monoclinic HfTi2GeO8 (space group Cm); r2SCAN-L; calculated widest gap in the density of states around EF 2.672 eV; calculated energy of the lowest unoccupied state relative to the highest occupied state 2.672 eV
triclinic MgNb4O10 (space group P1), Ti incorporated on the Nb sublattice (Ti_Nb) (site 4 of 4), 1/8 substitution; HSE06 hybrid DFT; calculated widest gap in the density of states around EF 2.823 eV; calculated energy of the lowest unoccupied state relative to the highest occupied state 0.000 eV